DFT results

Task: estimate the TASK result for the H interstitial near the amorphous HfO2/monolayer MoS2 interface (5.9 Å into the amorphous HfO2 from interface 2, bonded to 1 O at charge +1, bonded to 2 Hf at charge -1) (remark: one site in one model; one charge is only metastable; not converged with the cell's size; the same calculation in HSE06 missed its lab check).
Answer: (+1/-1) charge transition level above the VBM of monolayer MoS2 3.08 eV